TaRuIrCo in Pmmm was studied in GGA-PBE, where its lattice parameter a equals 3.795 angstrom, its length of lattice vector b equals 3.818 angstrom, its c equals 3.870 angstrom, its ρ_calc equals 15.79 g/cm³ and its mean nearest-neighbour distance equals 2.692 angstrom.
PbSn in Pmma was studied in WC, where its lowest q = 0 optical phonon frequency ν_opt (minus sign if imaginary) equals 13.37 cm⁻¹.
SnSiO4 in Pc was studied in r²SCAN, where its electron band mass equals 0.61 m_0.
Within r²SCAN, Ti7NiSi8 in Pm (under biaxial strain of -2.4% in the (001) plane) is found to have a volume per atom of 14.0 Å³ per atom.